First-principles data

compound	symmetry	method	shear modulus [GPa]	tensile modulus [GPa]
Sc3GeSi4	Amm2	r2SCAN meta-GGA	69	167
In7Cd6Ag4Li3S20	#82	r2SCAN meta-GGA	16	43
PtSnTe	Pbca	r2SCAN meta-GGA	55	140
B2 GaNi	#221	r2SCAN meta-GGA	50	138
Sn2Pd	#225	DFT (PBEsol)	23	64
La3Sb2Se3	#129	DFT (PBEsol)	39	98
SnOs2Zr3YBaS	#129	r2SCAN meta-GGA	48	121
Ru2Ca2SrO7	#36	r2SCAN+rVV10	65	174